Computed values

With rev-vdW-DF2, we obtain for the (100) surface of W2MoSi6 (C2/m) (5.9 Å film) a work function of 5.12 eV.